According to DFT (PBEsol), LaNi₅ (No. 191) (same cell size and shape as LaZn₅) has an average distance from each atom to its closest neighbor of 2.688 Å and a mean distance between the Ni site and its first-shell neighbors of 2.632 Å.